First-principles data

## LaOs2Si2 (I4/mmm, No. 139)
r2SCAN meta-GGA results
5d-projected electron count per La site in the occupied bands: 2.1
E_F-referenced center of mass of the occupied La 5d partial DOS: -2.96 eV
4f-projected electron count per La site in the occupied bands: 0.2
E_F-referenced center of mass of the occupied La 4f partial DOS: -2.06 eV
5d-projected electron count per Os site in the occupied bands: 7.2
E_F-referenced center of mass of the occupied Os 5d partial DOS: -2.63 eV

## Ge2O3 (R-3, No. 148)
r2SCAN+rVV10 results
4s-projected electron count per Ge site in the occupied bands: 1.1
DOS-weighted average of E − E_VBM over occupied Ge 4s states: -6.33 eV
4p-projected electron count per Ge site in the occupied bands: 1.1
DOS-weighted average of E − E_VBM over occupied Ge 4p states: -4.76 eV
2p-projected electron count per O site in the occupied bands: 5.0
DOS-weighted average of E − E_VBM over occupied O 2p states: -4.47 eV

## Ba3BiP (Pnma, No. 62)
r2SCAN+rVV10 results
3p-projected electron count per P site in the occupied bands: 5.0
DOS-weighted average of E − E_VBM over occupied P 3p states: -0.77 eV

## RbFeNbTe3 (P21/m, No. 11)
r2SCAN+rVV10 results
5s-projected electron count per Te site in the occupied bands: 1.8
E_F-referenced center of mass of the occupied Te 5s partial DOS: -11.63 eV
5p-projected electron count per Te site in the occupied bands: 4.5
E_F-referenced center of mass of the occupied Te 5p partial DOS: -3.23 eV

## CrCo2Rh (I-4m2, No. 119)
r2SCAN meta-GGA results
3d-projected electron count per Cr site in the occupied bands: 5.0
E_F-referenced center of mass of the occupied Cr 3d partial DOS: -2.47 eV
3d-projected electron count per Co site in the occupied bands: 7.7
E_F-referenced center of mass of the occupied Co 3d partial DOS: -2.70 eV
4d-projected electron count per Rh site in the occupied bands: 8.3
E_F-referenced center of mass of the occupied Rh 4d partial DOS: -3.30 eV

## Sn2BrCl3 (C2/m)
r2SCAN+rVV10 results
5s-projected electron count per Sn site in the occupied bands: 1.9
DOS-weighted average of E − E_VBM over occupied Sn 5s states: -4.44 eV
5p-projected electron count per Sn site in the occupied bands: 1.4
4p-projected electron count per Br site in the occupied bands: 5.3
DOS-weighted average of E − E_VBM over occupied Br 4p states: -1.87 eV
3p-projected electron count per Cl site in the occupied bands: 5.4

## C24H20N2O10 (P1, No. 1)
r2SCAN+rVV10 results
2p-projected electron count per N site in the occupied bands: 3.5
DOS-weighted average of E − E_VBM over occupied N 2p states: -6.75 eV

## PbLaCoSbO6 (Pc, No. 7)
r2SCAN+U results
5p-projected electron count per Sb site in the occupied bands: 1.0
DOS-weighted average of E − E_VBM over occupied Sb 5p states: -5.31 eV
2p-projected electron count per O site in the occupied bands: 5.0
DOS-weighted average of E − E_VBM over occupied O 2p states: -2.87 eV

## Sr2TiO4 (P21/c, No. 14)
r2SCAN meta-GGA results
3d-projected electron count per Ti site in the occupied bands: 2.1
DOS-weighted average of E − E_VBM over occupied Ti 3d states: -2.10 eV
2p-projected electron count per O site in the occupied bands: 5.1
DOS-weighted average of E − E_VBM over occupied O 2p states: -1.44 eV

## Ba2In5Ge3 (P-4m2, No. 115)
r2SCAN meta-GGA results
4s-projected electron count per Ge site in the occupied bands: 1.5
E_F-referenced center of mass of the occupied Ge 4s partial DOS: -8.45 eV
4p-projected electron count per Ge site in the occupied bands: 2.9
E_F-referenced center of mass of the occupied Ge 4p partial DOS: -3.20 eV

## Ba4SrBi3O12 (Im-3m, No. 229)
r2SCAN meta-GGA results
2p-projected electron count per O site in the occupied bands: 5.1
E_F-referenced center of mass of the occupied O 2p partial DOS: -3.51 eV

## MoO3 (P6/mmm, No. 191)
r2SCAN meta-GGA results
4d-projected electron count per Mo site in the occupied bands: 3.3
DOS-weighted average of E − E_VBM over occupied Mo 4d states: -4.53 eV
2p-projected electron count per O site in the occupied bands: 4.7
DOS-weighted average of E − E_VBM over occupied O 2p states: -2.77 eV